Calculated properties

ordered Ga0.5Al0.5BP2 (010) surface (Cm), 7.0 Å film | PBEsol | ionization potential: 5.45 eV
1T-titanium disulfide, 2D sheet, 1 layer | r²SCAN+D3(BJ) | ionization potential: 6.06 eV
Rb4Au2O (C2/m), (010) surface, 6.5 Å film | r2SCAN | ionization potential: 2.95 eV
SrO, (10-11) film, about 15 Å thick, with Se for the outermost O | HSE06 | ionization potential: 6.92 eV
BaPdO3 (11-20) surface (P6_3mc), 8.5 Å film | r2SCAN | ionization potential: 5.15 eV
Al2SbBi (110) surface (I-42d), 4.4 Å film | TASK | ionization potential: 5.11 eV
ordered GaP0.2As0.8 (100) surface (Imm2), 6.0 Å film | LDA | ionization potential: 5.32 eV
silver tellurite (001) surface (P2_1/c), 3.6 Å film | HSE12s | ionization potential: 5.51 eV
Mg2HgSe3 (010) surface (Cc), 6.4 Å film | LDA | ionization potential: 6.06 eV
ordered Rb0.5K0.5Au (110) surface (Amm2), 10.0 Å film | r2SCAN | ionization potential: 3.22 eV
CsCaSbCl6 (11-20) surface (P312), 3.5 Å film | r2SCAN | ionization potential: 6.84 eV
Zr3S2Se4 (C2/m), 2D sheet, 2 layers | rVV10 | ionization potential: 5.85 eV
CaMgSi2P4 (100) surface (I-4), 12.6 Å film | r2SCAN | ionization potential: 5.48 eV
ordered Li3As0.5Sb0.5 (11-20) surface (P-6m2), 9.0 Å film | r2SCAN | ionization potential: 4.09 eV
scandium oxyiodide, S dopant on an O site (S(O)) (site 2 of 2) in a sheet, 1 in 8 | r²SCAN+D3(BJ)-ATM (remark: doubtful) | ionization potential: 6.14 eV
ordered In0.5Ga1.5NAs (11-20) surface (P3m1), 9.1 Å film | HSE06 | ionization potential: 4.82 eV
ordered PtS1.5Se0.5, 2D sheet | LDA | ionization potential: 6.28 eV
Ge3O4 (Pbam), (010) surface, 20.9 Å film | r²SCAN+rVV10 | ionization potential: 5.82 eV
InGa2Te3 (Cm), 2D sheet, 2 layers | rVV10 | ionization potential: 5.08 eV
ordered Mg0.5Hg0.5I (11-20) surface (R-3m), 8.2 Å film | PBEsol (remark: doubtful: the cells may differ in a second way, such as a distortion that only some of them made, so their differences needn't come from the stated change) | ionization potential: 5.11 eV
HgSb2 (110) surface (I4_1/amd), 4.1 Å film | HSE12s | ionization potential: 4.49 eV
RhAsS (001) surface (P2_13), 14.4 Å film | PBEsol | ionization potential: 5.04 eV
Ga2SeS, sheet | PBEsol | ionization potential: 6.02 eV
RbNaTlBi, film, in (11-20) orientation,, about 11 Å thick (on the ordered crystal's own axes) | PBEsol | ionization potential: 2.99 eV